Crystal; System; Method; Remark; n-type Schottky barrier height [eV]; Valence-band Schottky barrier [eV]
C substituting for Si at the Sc₃Si₅(112̄0)/Si(001) interface; 1.12×10¹⁴/cm²; r2SCAN meta-GGA; "another sort of site lies lower; an idealized interface; this method failed its lab check"; 0.13; 0.64